{"formula": "gas-phase reaction Ti(CH3O)2I2 + CH3OH → Ti(CH3O)3I + HI", "xc": "ωB97X-D3(BJ)", "reaction entropy ΔSr (298 K, 1 bar) [J/(mol K)]": -17.5, "change in zero-point energy on reaction [kJ/mol]": -13.1}